{"compound": "Na2ZrGe2O7", "space_group": "P-1", "system": "(1-10) facet, O termination above O", "method": "r2SCAN", "outer atoms move out from slab middle (O) [Å]": -0.64}
{"compound": "Ba2CuO3", "space_group": "Immm", "system": "(101) facet, Ba termination above O", "method": "r2SCAN", "remark": "The ionisation energy lies outside the usual range, so it may be wrong", "outer atoms move out from slab middle (Ba) [Å]": -0.17}
{"compound": "perovskite CaTiO3", "space_group": "Pnma", "system": "(001) facet, 2 O termination above O", "method": "r2SCAN", "outer atoms move out from slab middle (O) [Å]": -0.21}
{"compound": "perovskite SrIrO3", "space_group": "Pnma", "system": "(010) surface, ending in half a plane of Ir over O", "method": "r2SCAN", "outer atoms move out from slab middle (Ir) [Å]": -0.26}
{"compound": "Y5PtBi2", "space_group": "Pnma", "system": "(001) facet, 2 Y termination above Y", "method": "r²SCAN+rVV10", "outer atoms move out from slab middle (Y) [Å]": -0.13}
{"compound": "CaNi2Ge2", "space_group": "I4/mmm", "system": "(103) facet, Ni termination above Ge", "method": "r2SCAN", "outer atoms move out from slab middle (Ni) [Å]": -0.40}
{"compound": "Ti4NbC4", "space_group": "I4/m", "system": "(101) surface, ending in Ti over C and Ti", "method": "r2SCAN", "outer atoms move out from slab middle (Ti) [Å]": -0.15}
{"compound": "rhombohedral GdOF", "system": "(01-12) facet, OF termination above Gd", "method": "r2SCAN", "outer atoms move out from slab middle (F) [Å]": 0.10, "outer atoms move out from slab middle (O) [Å]": -0.10}
{"compound": "Ba2MnZn2As2O2", "space_group": "I4/mmm", "system": "(101) facet, a half layer of MnO termination above As", "method": "r2SCAN", "outer atoms move out from slab middle (Mn) [Å]": -0.25, "outer atoms move out from slab middle (O) [Å]": -0.22}
{"compound": "InAlN2", "space_group": "I-42d", "system": "(101) surface, ending in half a plane of N over In", "method": "r2SCAN", "outer atoms move out from slab middle (N) [Å]": 0.04}
{"compound": "Th2Tl", "space_group": "I4/mcm", "system": "(101) surface, ending in Th over Tl", "method": "r2SCAN", "outer atoms move out from slab middle (Th) [Å]": -0.28}
{"compound": "CaV4O6", "space_group": "Cmcm", "system": "(010) facet, 2 O termination above O", "method": "r2SCAN", "outer atoms move out from slab middle (O) [Å]": -0.23}
{"compound": "GdCoSi", "space_group": "P4/nmm", "system": "(103) facet, Gd0.5Si0.5 (out of GdCoSi) termination above 0.5 Co (out of GdCoSi), GdCo0.5Si (out of GdCoSi), Gd0.5CoSi0.5 (out of GdCoSi) and GdCoSi", "method": "r2SCAN", "outer atoms move out from slab middle (Gd) [Å]": -0.11, "outer atoms move out from slab middle (Si) [Å]": -0.13}
{"compound": "ordered W0.5Mo0.5O3", "space_group": "Amm2", "system": "(010) facet, a half layer of O termination above WMoO2", "method": "r2SCAN", "outer atoms move out from slab middle (O) [Å]": -0.05}
{"compound": "Mn3B", "space_group": "Cmcm", "system": "(021) facet, Mn termination above MnB", "method": "r2SCAN", "outer atoms move out from slab middle (Mn) [Å]": 0.05}
{"compound": "KSmP4O12", "space_group": "C2/c", "system": "(110) facet, O termination above Sm", "method": "r2SCAN", "outer atoms move out from slab middle (O) [Å]": -0.27}
{"compound": "Ca5AgO6", "space_group": "C2/m", "system": "(10-1) surface, ending in O over Ca5AgO4", "method": "r2SCAN", "outer atoms move out from slab middle (O) [Å]": 0.03}
{"compound": "Y2HfO5", "space_group": "Cmcm", "system": "(110) facet, 2 O termination above O", "method": "r2SCAN", "outer atoms move out from slab middle (O) [Å]": -0.02}
{"compound": "NiB", "space_group": "Cmcm", "system": "(010) surface, ending in Ni over B", "method": "r2SCAN", "outer atoms move out from slab middle (Ni) [Å]": -0.13}
{"compound": "La5CuTi2O7S5", "space_group": "Pnma", "system": "(100) surface, ending in S over O", "method": "r2SCAN", "outer atoms move out from slab middle (S) [Å]": -0.16}
{"compound": "niggliite (PtSn)", "system": "(0001) facet, a half layer of Pt termination above Sn", "method": "r2SCAN", "outer atoms move out from slab middle (Pt) [Å]": -0.19}
{"compound": "C15 Laves phase BaPd2", "space_group": "Fd-3m", "system": "(100) facet, a half layer of Ba termination above 2 Pd", "method": "r2SCAN", "outer atoms move out from slab middle (Ba) [Å]": -0.12}
{"compound": "rock-salt DySb", "system": "(110) facet, a half layer of DySb termination above DySb", "method": "r²SCAN+rVV10", "outer atoms move out from slab middle (Dy) [Å]": -0.27, "outer atoms move out from slab middle (Sb) [Å]": 0.07}
{"compound": "NdRhSi3", "space_group": "I4mm", "system": "(100) facet, NdRhSi3 termination above NdRhSi3", "method": "r2SCAN", "outer atoms move out from slab middle (Si) [Å]": -0.02, "outer atoms move out from slab middle (Rh) [Å]": -0.07, "outer atoms move out from slab middle (Nd) [Å]": -0.16}